According to r2SCAN+rVV10, the (21-30) surface of CsMo3S3 (space group P63/m) has a specific surface energy of 0.38 J m-2.
According to DFT (r2SCAN), ZnBe3Se4(310) (space group P-43m) has a specific surface energy of 0.77 J m-2.
According to DFT (r2SCAN), the (012) surface of Cs2WO3(TeO3) (space group Pnma) has a specific surface energy of 0.28 J m-2.
According to DFT (r2SCAN), Hf3TiNi2Pd2Ge4(100) (space group Cmm2) (treated as non-magnetic) has a specific surface energy of 2.31 J m-2.
According to DFT (r2SCAN), HfTa2Bi(010) (space group Cmcm) has a specific surface energy of 0.73 J m-2.
At the DFT (r2SCAN) level, the (001) surface of RbB2PO6 (space group I-42d) shows a specific surface energy of 0.22 J m-2.
At the DFT (r2SCAN) level, orthorhombic Cu8GeS6(012) (remark: may be polar) shows a specific surface energy of 0.33 J m-2.
According to r2SCAN+rVV10, CsSbP2S6(0001) (space group P3) has a specific surface energy of 0.23 J m-2.
According to DFT (r2SCAN), LaMg3Pd2(11-20) (space group P6/mmm) has a specific surface energy of 0.95 J m-2.
At the r2SCAN+rVV10 level, BaSrAuP(111) (space group F-43m) shows a specific surface energy of 0.70 J m-2.
At the r2SCAN+rVV10 level, the (001) surface of tetragonal BaC2 (space group I4/mmm) shows a specific surface energy of 0.48 J m-2.
At the DFT (r2SCAN) level, Ta7MnFe8Sb7Te(111) (space group F-43m) shows a specific surface energy of 1.78 J m-2.